Calculated properties

* tetragonal Pt6InGe (space group I-42m): MACE-MPA-0 (machine-learned potential) (remark: without LO-TO splitting) maximum zone-center phonon frequency (no LO-TO splitting) 196 cm^-1
* BaSF (space group C2/m): DFT-HSE06 (remark: without LO-TO splitting) maximum zone-center phonon frequency (no LO-TO splitting) 513 cm^-1
* Ti2ZnN (space group P63/mmc), +2.4% uniaxial strain along [1-100], other dimensions held: DFT-PBEsol (remark: without LO-TO splitting) maximum zone-center phonon frequency (no LO-TO splitting) 626 cm^-1
* cubic LaZn (space group Pm-3m), at the lattice parameters of LuZn: DFT-HSE06 (remark: without LO-TO splitting) maximum zone-center phonon frequency (no LO-TO splitting) 170 cm^-1